| crystal | symmetry | case | method | remark | result |
|---|---|---|---|---|---|
| β-Si3N4 | - | vanadium replacing silicon, in the q = +1 charge state | DFT-r2SCAN | such values missed their lab check | initial-state N 1s BE shift vs. pristine bulk (2-atom average, 1.8 Å from defect center, 3rd highest value of 3 site types there) 1.11 eV; initial-state N 1s core-level binding energy shift relative to the pristine crystal for an atom 1.8 Å from the defect center (2nd highest value among 3 inequivalent site types at that distance) 1.23 eV; initial-state ΔE_B(N 1s), defective minus perfect crystal, for a single atom 1.8 Å from the defect centre (highest signed value of 3 site types there) 1.40 eV; initial-state shift in N 1s core-electron binding energy (ΔCEBE) from its perfect-crystal value, for a single atom 3.0 Å from the defect center 0.63 eV; initial-state shift in N 1s core-electron binding energy (ΔCEBE) from its perfect-crystal value, for a single atom 3.2 Å from the defect center 0.61 eV; initial-state shift in N 1s core-electron binding energy (ΔCEBE) from its perfect-crystal value, for a single atom 3.4 Å from the defect center 0.54 eV |
| Rh | Fm-3m | free-standing 1.33 nm thick (100) film, 7 atomic layers, 300 K, current along [001] | RPBE on rescaled r2SCAN geometries | not checked against measurements | width-normalized ballistic conductance at ΔE_F = -0.2 eV 33.2 G₀/nm; width-normalized ballistic conductance at ΔE_F = -0.1 eV 32.5 G₀/nm; width-normalized ballistic conductance at ΔE_F = +0.1 eV 32.2 G₀/nm; width-normalized ballistic conductance at ΔE_F = +0.2 eV 32.6 G₀/nm |
| an O vacancy with added 2 Cl near the interface of amorphous SiO2 on amorphous InGaZnO4 (model 2) | - | 1.2 Å into the amorphous InGaZnO4 from interface 1 | HISS | one site in one model; includes a wider rearrangement of the stack; the same calculation in HSE06 missed its lab check | thermodynamic transition level ε(+2/0) relative to the valence band maximum of amorphous InGaZnO4 1.64 eV |
| gas-phase dissociative electron attachment e⁻ + Hf(CH2Ph)Cl3 → HfCl3 + CH2Ph⁻ | - | - | PBE0-D3(BJ)//ωB97X-D3(BJ) | not checked against measurements | thermochemical threshold at 0 K 2.11 eV |
| polar orthorhombic (Pca21) HfO2 with In on 18.8% of the cation sites and compensating vacancies on 4.69% of the O sites | - | stress-free, single Hf26In6O61 special quasirandom structure, collective polarization reversal through the nonpolar tetragonal intermediate | r2SCAN+rVV10 | not checked against measurements; the tetragonal structure is distorted; the reversed state isn't stable | kinetic barrier to reach the tetragonal polymorph 20.7 meV per formula unit |
| an O vacancy in amorphous In-Ga-Zn oxide (In:Ga:Zn = 1:1:4) | - | 156-atom sample no. 5 | HSE06 (relaxed in HSE06) + transition-state theory with r2SCAN prefactors | a learned potential made the glass; not checked against measurements; corrected for the glass's own relaxation | Arrhenius activation energy of the defect diffusivity (q = +2, 100–400 °C) 1.40 eV; base-10 logarithm of the diffusivity prefactor D_0 in cm²/s in the +2 charge state, 100–400 °C -1.0 |
| the reactant complex of the gas-phase abstraction GaF3 + CH3 → GaF2 + CH3F | - | doublet | ωB97X-D3(BJ) | - | entropy minus the summed entropies of the isolated reactants, all at 1 bar and 298 K -119.0 J/(mol K); length of the additional Ga-C bond between the two reactants 2.33 angstrom; Mayer bond order for the additional inter-reactant Ga-C bond 0.41; q_Hirshfeld (first reactant fragment) -0.24 e; total spin population on the atoms of the first reactant 0.23 |
| amorphous In-Ga-Zn-O (In:Ga:Zn = 2:1:1) | - | O atom (bonded to 3 In and 1 Ga; 3.90 Å from the defect) at interstitial H (charge -1; as H on metal; nearest metals In at 1.8 Å, Ga at 2.6 Å, Zn at 2.7 Å, Zn at 2.7 Å and In at 2.7 Å) | DFT-r2SCAN | not checked against measurements; a learned potential made the glass; usually not the lowest form at this charge; includes a lasting rearrangement of the glass; without the cell's charged background, about 0.2 eV higher per unit of positive charge; with the core hole its sign may differ | initial-state O 1s core-level binding energy shift relative to the O average in the defect-free film 0.43 eV; change in the atom's initial-state O 1s binding energy on introducing the defect -0.02 eV |
| pre-reaction complex of the gas-phase oxidative addition Ru(CO)3 + SiH2Cl2 → Ru(SiH2Cl)Cl(CO)3 | - | singlet spin state | ωB97M-V//ωB97X-D3(BJ) | not checked against measurements | enthalpy relative to the separated reactants at 298 K -66.5 kJ mol⁻¹ |
| InP (F-43m) with Si on 6.25% of the In sites (1.2×10²¹ cm⁻³) | - | periodic array of neutral dopants, at the undoped r2SCAN+rVV10 lattice, no spin-orbit coupling | HSE06 on r2SCAN geometries | not checked against measurements | folding-corrected band slope dE/dk at the Fermi surface relative to the undoped band's 0.96; unfolded-band spectral weight at k_F 74 %; fraction of the band's weight on silicon at the Fermi surface 7.9 %; percentage contribution of the replaced atom to the undoped band at the Fermi level 3.5 % |
| gaseous Sn(NMe2)4 | - | name: tetrakis(dimethylamido)tin (TDMASn) | ωB97X-D3(BJ) | - | ZPVE 8.953 eV |
| Ge | Fd-3m | In_Ge at the ESF on the (111) plane, q = 0, including its carrier, as in heavily doped material | PBEsol on rescaled r2SCAN geometries (VASP) | not checked against measurements | segregation energy at the site closest to the fault plane (negative = bound) -0.025 eV; E_seg at the most stable site near the fault, negative for binding -0.045 eV |
| cyclo[CH(Si)CHCHCHCH](ads) on CoSi2(110), Co/Si-terminated | - | - | rev-vdW-DF2 | this method missed its lab check | formation energy w.r.t. SiH4(g) + CH4(g) + H2(g) 4.76 eV |
| amorphous In-Ga-Zn-O (In:Ga:Zn = 1:4:1) | - | Ga atom (neighbours O at 1.86, 1.86, 1.86 and 2.02 Å; nearest metal Zn at 2.75 Å; 1.96 Å from the defect) at an O vacancy (charge +1; the missing O was bonded to 3 Ga and 1 Zn; nearest metals Ga at 1.7 Å, Ga at 2.0 Å, Ga at 2.4 Å, Zn at 2.6 Å and Ga at 3.6 Å) | LAK on r2SCAN geometries | not checked against measurements; a learned potential made the glass; the isotropic part lacks core polarization; this form is never the stable one in HSE06 | ⁶⁹Ga isotropic hyperfine coupling constant 284 MHz; smallest-magnitude principal component of the ⁶⁹Ga HFC tensor 260 MHz; ⁶⁹Ga hyperfine principal value (intermediate in magnitude) 263 MHz; ⁶⁹Ga hyperfine coupling A_zz (largest-magnitude principal value) 330 MHz |
| (001) face of silicon (2×1 structure, rest of the surface covered with H) | - | band of the Si-Si stretch of SiH3 bonded to Si (mixed with the motion of the slab's own bonds; one mode per cell) at the reacting site after the step Si2H6(g) → SiH3* + SiH3* (at the two atoms of one dimer (bare Si and bare Ge)), cell area 2.4 nm² | DFT-PBEsol | the product may have lower forms | average interatomic distance in the bonds that stretch 2.349 angstrom |
| atomic F adsorbed on Ir(111) precovered with 7.8 O per nm² | - | 1.03 nm² cell | RPBE//rev-vdW-DF2 | the same calculation in rev-vdW-DF2 missed its lab check on clean surfaces | binding energy to the surface (negative if bound) -2.80 eV; adsorption energy relative to that on the clean surface (positive = destabilized) 0.39 eV |